{"compound": "gas-phase dissociative electron attachment e⁻ + MoCp(allyl) → MoCp + allyl⁻", "method": "PBE0-D3(BJ)//ωB97X-D3(BJ)", "remark": "not checked against measurements; a ground state's spin is unsure", "thermochemical reaction threshold ΔE(0 K) [eV]": 3.21}
{"compound": "gas-phase electron-impact dissociative ionization e + PH3 → PH2⁺ + H + 2e", "method": "PBE0-D3(BJ)//ωB97X-D3(BJ)", "remark": "not checked against measurements", "thermochemical reaction threshold ΔE(0 K) [eV]": 13.35}
{"compound": "O⁻ production by DEA to gas-phase MnO2 with MnO as the neutral fragment", "method": "B2GP-PLYP-D3(BJ)//ωB97X-D3(BJ)", "remark": "not checked against measurements; spin-contaminated", "thermochemical reaction threshold ΔE(0 K) [eV]": 2.93}
{"compound": "dissociative electron attachment to gas-phase GeF2(OH)2 forming OH⁻ and GeF2(OH)", "method": "ωB97M-V//ωB97X-D3(BJ)", "remark": "not checked against measurements", "thermochemical reaction threshold ΔE(0 K) [eV]": 2.67}
{"compound": "reaction SeOCl(g) + e⁻ → SeO⁻(g) + Cl(g)", "method": "r²SCAN-D4//ωB97X-D3(BJ)", "remark": "not checked against measurements", "thermochemical reaction threshold ΔE(0 K) [eV]": 1.07}
{"compound": "appearance of Br⁺ from gaseous CFCl2Br under electron impact (co-products: CFCl2 + 2 e⁻)", "method": "ωB97M-V//ωB97X-D3(BJ)", "thermochemical reaction threshold ΔE(0 K) [eV]": 14.19}
{"compound": "gas-phase dissociative electron attachment e⁻ + Hf(NMe2)3(OEt) → Hf(NMe2)2(OEt) + NMe2⁻", "method": "r²SCAN-D4//ωB97X-D3(BJ)", "remark": "not checked against measurements", "thermochemical reaction threshold ΔE(0 K) [eV]": 3.42}
{"compound": "appearance of H⁺ from gaseous OsH4 under electron impact (co-products: OsH3 + 2 e⁻)", "method": "ωB97M-V//ωB97X-D3(BJ)", "remark": "not checked against measurements", "thermochemical reaction threshold ΔE(0 K) [eV]": 16.38}
{"compound": "reaction HNCO(g) + e⁻ → NCO⁻(g) + H(g)", "system": "parent molecule: isocyanic acid", "method": "CCSD(T)//ωB97X-D3(BJ)", "remark": "not checked against measurements", "thermochemical reaction threshold ΔE(0 K) [eV]": 1.14}
{"compound": "gas-phase dissociative ionization e⁻ + ZrCpBr2 → ZrBr2⁺ + Cp + 2 e⁻", "method": "r²SCAN-D4//ωB97X-D3(BJ)", "remark": "not checked against measurements", "thermochemical reaction threshold ΔE(0 K) [eV]": 11.69}
{"compound": "gas-phase dissociative electron attachment e⁻ + TiCl4(NMe3) → TiCl4⁻ + NMe3", "method": "r²SCAN-D4//ωB97X-D3(BJ)", "remark": "not checked against measurements", "thermochemical reaction threshold ΔE(0 K) [eV]": -1.78}
{"compound": "the gas-phase dissociative electron attachment e⁻ + SbHMe → SbH⁻ + CH3", "method": "ωB97M-V//ωB97X-D3(BJ)", "remark": "not checked against measurements", "thermochemical reaction threshold ΔE(0 K) [eV]": 0.97}
{"compound": "reaction GaHBr(g) + e⁻ → GaBr⁻(g) + H(g)", "method": "CCSD(T)//ωB97X-D3(BJ)", "remark": "not checked against measurements", "thermochemical reaction threshold ΔE(0 K) [eV]": 0.65}
{"compound": "the gas-phase dissociative ionization e⁻ + LaO(OH) → La(OH)⁺ + O + 2 e⁻", "method": "r²SCAN-D4//ωB97X-D3(BJ)", "remark": "not checked against measurements", "thermochemical reaction threshold ΔE(0 K) [eV]": 12.61}
{"compound": "gas-phase dissociative ionization e⁻ + CuCp(CNMe) → Cu(CNMe)⁺ + Cp + 2 e⁻", "system": "CNMe: methyl isocyanide", "method": "PBE0-D3(BJ)//ωB97X-D3(BJ)", "remark": "not checked against measurements", "thermochemical reaction threshold ΔE(0 K) [eV]": 9.17}
{"compound": "gas-phase ion-pair formation e⁻ + SiCl4(PMe3) → SiCl3(PMe3)⁺ + Cl⁻ + e⁻", "method": "r²SCAN-D4//ωB97X-D3(BJ)", "remark": "not checked against measurements", "thermochemical reaction threshold ΔE(0 K) [eV]": 5.40}